Calculated properties

1. gas-phase dissociative ionization e⁻ + AlF3(OMe2) → AlF3⁺ + Me2O + 2 e⁻: ωB97M-V//ωB97X-D3(BJ) (remark: not checked against measurements; unsure, as CCSD(T) disagrees) minimum energy thermochemically required for the reaction at 0 K 15.68 eV
2. gas-phase dissociative ionization e⁻ + ZnMe2(PMe3) → ZnMe(PMe3) + CH3⁺ + 2 e⁻: B2GP-PLYP-D3(BJ)//ωB97X-D3(BJ) (remark: not checked against measurements) minimum energy thermochemically required for the reaction at 0 K 12.85 eV
3. gas-phase ion-pair formation e⁻ + GaH(OtBu) → Ga(OtBu)⁺ + H⁻ + e⁻: ωB97M-V//ωB97X-D3(BJ) (remark: not checked against measurements) minimum energy thermochemically required for the reaction at 0 K 9.02 eV
4. the gas-phase dissociative ionization e⁻ + ZrCl3(dmp) → ZrCl3⁺ + dmp + 2 e⁻, dmp: 3-dimethylaminopropyl: B2GP-PLYP-D3(BJ)//ωB97X-D3(BJ) (remark: not checked against measurements) minimum energy thermochemically required for the reaction at 0 K 11.73 eV
5. the gas-phase ion-pair formation e⁻ + Hmmp → (CH3)2COH⁺ + CH2OMe⁻ (rearranged) + e⁻, parent molecule: 1-methoxy-2-methyl-2-propanol: B2GP-PLYP-D3(BJ)//ωB97X-D3(BJ) (remark: not checked against measurements) minimum energy thermochemically required for the reaction at 0 K 7.79 eV
6. gas-phase dissociative electron attachment e⁻ + RuMeCl3 → RuMeCl2⁻ + Cl: CCSD(T)//ωB97X-D3(BJ) (remark: not checked against measurements; some of this molecule's thresholds have a large triples correction; a ground state's spin is unsure) minimum energy thermochemically required for the reaction at 0 K -0.02 eV
7. the gas-phase ion-pair formation e⁻ + HfF3(NH2) → HfF3⁺ + NH2⁻ + e⁻: B2GP-PLYP-D3(BJ)//ωB97X-D3(BJ) (remark: not checked against measurements) minimum energy thermochemically required for the reaction at 0 K 12.04 eV
8. gas-phase ion-pair formation e⁻ + GaMe(NH3) → Ga(NH3)⁺ + CH3⁻ + e⁻: B2GP-PLYP-D3(BJ)//ωB97X-D3(BJ) (remark: not checked against measurements) minimum energy thermochemically required for the reaction at 0 K 7.57 eV